We ran r2SCAN+rVV10 on VTeF in P2/m, no. 10 and found that its volume is 19.2 Å³ per atom.
We ran r²SCAN on V2CrB6 in P6/mmm, no. 191 and found that its density is 5.16 g/cm³, its energy above competing phases is -4 meV/atom, its cohesive energy is 6.17 eV/atom and its states at Fermi level is 0.30 per eV per atom.
When Mn7Ga3Al2 in P4/mmm, no. 123 is calculated with r²SCAN, the bulk modulus is 60 GPa.
When Sc2GeSe5 in Pmm2 is calculated with r2SCAN+rVV10, the net magnetic moment is 0.00 μB per atom.
When Sc2NbO5 in P2_1/c, no. 14 is calculated with r²SCAN, the energy above competing phases is 85 meV/atom and the cohesive energy is 6.98 eV/atom.
We ran r²SCAN on cubic perovskite strontium cobaltite in Pm-3m, no. 221 and found that its bulk modulus is 157 GPa.
When ScTi2Se6 in C2/m is calculated with r2SCAN+rVV10, the density is 5.00 g/cm³, the cohesive energy is 4.72 eV/atom and the states at Fermi level is 0.267 per eV per atom.
When magnesium cyanamide (MgCN2) in R-3m, no. 166 is calculated with r²SCAN, the volume is 10.8 Å³ per atom.
When Ba2WS5 in P2_12_12_1, no. 19 is calculated with r²SCAN, the formation energy is -1.51 eV per atom.
We ran r²SCAN on FeNiP in P-62m, no. 189 and found that its shear modulus is 78 GPa and its Young's modulus is 203 GPa.
When the (011) surface of Pt2In3Al in Ibam is calculated with r²SCAN, the work function is 4.42 eV.
When kappa-alumina is calculated with diffusion Monte Carlo on cohesion (with LDA's fixed nodes), the cohesive energy by diffusion Monte Carlo is 6.46 eV per atom. When Al2O3 (corundum, R-3c) is measured, the cohesive energy is 731 kcal/mol.
When TaNb2O8 in C2/m, no. 12 is calculated with r²SCAN, the shear modulus is 63 GPa and the Young's modulus is 170 GPa.
When Ni2ZrS4 in Cm, no. 8 is calculated with r²SCAN, the formation energy is -0.98 eV per atom.
When Ba2Sb in I4/mmm, no. 139 is calculated with r2SCAN+rVV10 (remark: the magnetic order is undecided), the net magnetic moment is 0.11 μB per atom.
When Ti4NbAl in P21/m is calculated with r²SCAN, the formation energy is -0.17 eV per atom.